Calculated properties

compound & case & functional & remark & result \\
\hline
monoclinic HfO$_{2}$ & Ru in an interstitial position, charge -1, spin 1/2, about C1 symmetry, nucleus: O with 1 Ru at 2.11 Å and 4 Hf at 2.13 to 2.35 Å, 2.11 Å from the atom with the most spin & HSE & this charge is never the stable one & ¹⁷O hyperfine coupling (A$_{xx}$ + A$_{yy}$ + A$_{zz}$)/3 -9.12 MHz; axial component of the ¹⁷O hyperfine tensor, (A∥ − A$_{iso}$)/2 -0.83 MHz; eQV_zz/h at the ¹⁷O nucleus -2.67 MHz; η$_{Q}$ 0.66; site spin magnetisation (Voronoi-cell integration) 0.002 electrons; PAW-sphere s spin population of the atom 0.001 electrons \\
α-quartz SiO$_{2}$ & H in an interstitial position neighboring a Si vacancy, charge -2, spin 1/2, about C1 symmetry, nucleus: O with 2 Si at 1.60 to 1.81 Å, part of the defect, 2.49 Å from the atom with the most spin & PBEsol on HSE06 geometries & - & ¹⁷O hyperfine coupling (A$_{xx}$ + A$_{yy}$ + A$_{zz}$)/3 -16.9 MHz; axial component of the ¹⁷O hyperfine tensor, (A∥ − A$_{iso}$)/2 -7.69 MHz; eQV_zz/h at the ¹⁷O nucleus -6.04 MHz; site spin magnetisation (Voronoi-cell integration) 0.046 electrons \\